First-principles data

| formula | space group | case | functional | remark | conduction band minimum below the vacuum level [eV] |
|---|---|---|---|---|---|
| ordered InSe0.5S0.5 | P3m1 | 2D sheet, 4-layer | HSE06@PBE | doubtful | 4.44 |
| Ga1 In1 S1 Te1 | - | 2D sheet | DFT (PBEsol) | doubtful | 3.68 |
| ordered W0.5Mo0.5Se2 | C2/m | 2D sheet, 1 layer thick | PBE+D3(BJ) | - | 3.65 |
| marcasite-type RuSb2(010) | - | 13.3-Å-thick slab | LAK | - | 4.67 |